Calculated properties

C_2O≡Si• center near the SiO₂/3C-SiC(001) interface, 0.8 Å into the 3C-SiC from interface 2 by HSE06 (remark: one site in one model) -> M_tot (spin) for charge state 0 1 μ_B, shortest bond distance from the Si atom, to a neighbouring O, charge state 0 1.655 Å, IAO charge on the silicon atom (q = 0) 1.01 e, peak single-atom spin from Hirshfeld population analysis, on Si, in the 0 charge state 0.54 μ_B
Zn vacancy with added H near the interface of amorphous Al2O3 on ZnO(11-20), 2.3 Å from interface 1 on the ZnO side by HSE06 (remark: one site in one model) -> M_tot (spin) for charge state -1 0.00 μ_B, shortest bond distance from the H atom, to a neighbouring O, charge state -1 0.976 Å, IAO charge on the hydrogen atom (q = -1) 0.40 e
near-interface Ge vacancy in pseudomorphic Ge on Si(001), d = 3.6 Å into Ge from interface 1, 4 bonded Ge neighbours by HSE06 (remark: one site in one model) -> M_tot (spin) for charge state -2 0.00 μ_B, shortest Ge-Ge distance across the vacancy in charge state -2 2.75 Å
N vacancy with added H and F near the interface of Al2O3 on GaN(0001), 1.5 Å deep in GaN, interface 1, Ga-face (0001) GaN/Al₂O₃ by HSE06 (remark: one site in one model) -> M_tot (spin) for charge state -2 1 μ_B, peak single-atom spin from Hirshfeld population analysis, on Ga, in the -2 charge state 0.17 μ_B
Zn_Hf point defect close to the interface of amorphous HfO₂ on amorphous InGa₃Zn₂O₈, site in the amorphous HfO₂ film, 2.5 Å off interface 2, CN = 6 (O) by HSE06 (remark: one site in one model) -> M_tot (spin) for charge state +1 1 μ_B, shortest bond distance from the Zn atom, to a neighbouring O, charge state +1 1.946 Å, IAO charge on the zinc atom (q = +1) 1.53 e, peak single-atom spin from Hirshfeld population analysis, on O, in the +1 charge state 0.51 μ_B
H_i near the SiO₂/Si(001) interface in model 2, interface 1, 1.4 Å deep in Si, 2 bonded Si neighbours when charged +1, 1 when charged -1 by HSE06 (remark: one site in one model) -> M_tot (spin) for charge state -1 0.00 μ_B, shortest bond distance from the H atom, to a neighbouring Si, charge state -1 1.484 Å, IAO charge on the hydrogen atom (q = -1) -0.09 e
In_Hf point defect close to the interface of amorphous HfO₂ on amorphous In₃GaZn₂O₈, site in the amorphous HfO₂ film, 5.6 Å off interface 2, CN = 6 (O) by HSE06 (remark: one site in one model) -> M_tot (spin) for charge state +1 0.00 μ_B, shortest bond distance from the In atom, to a neighbouring O, charge state +1 2.049 Å, IAO charge on the indium atom (q = +1) 1.17 e
N replacing O, plus added F, near the interface of an amorphous SiO₂ layer on amorphous InGaZnO₄, depth in a-InGaZnO₄ = 1.3 Å, relative to interface 1 by HSE06 (remark: one site in one model; its depth differs with its charge) -> M_tot (spin) for charge state -2 0.00 μ_B
an O vacancy with added H near the interface of orthorhombic Hf0.5Zr0.5O2(100) on amorphous Al2O3, 0.7 Å into the amorphous Al2O3 from interface 1 by HSE06 (remark: one site in one model) -> M_tot (spin) for charge state +1 0.00 μ_B, shortest bond distance from the H atom, to a neighbouring Al, charge state +1 1.716 Å, IAO charge on the hydrogen atom (q = +1) -0.26 e
interstitial H near the interface of orthorhombic HfO2(100) on amorphous SiO2, 6.1 Å into the orthorhombic HfO2 from interface 2, bonded to 1 O at charge +1, bonded to 2 Hf at charge -1 by HSE06 (remark: one site in one model) -> M_tot (spin) for charge state -1 0.00 μ_B, shortest bond distance from the H atom, to a neighbouring Hf, charge state -1 1.941 Å, IAO charge on the hydrogen atom (q = -1) -0.22 e
Ge dangling bond (backed by two Si and one Ge) with added OH near the interface of SiO2 on relaxed Si0.25Ge0.75(001), 0.9 Å from interface 1 on the Si₀.₂₅Ge₀.₇₅ side by HSE06 (remark: one site in one model; the passivant also bonds to other atoms; its rebonding leaves an atom further out short of a bond) -> M_tot (spin) for charge state +2 0.00 μ_B
O vacancy with added 2 H near the interface of SiO2 on Si0.5Ge0.5(001) strained to Si, 0.3 Å from interface 1 on the Si₀.₅Ge₀.₅ side by HSE06 (remark: one site in one model) -> M_tot (spin) for charge state 0 0.00 μ_B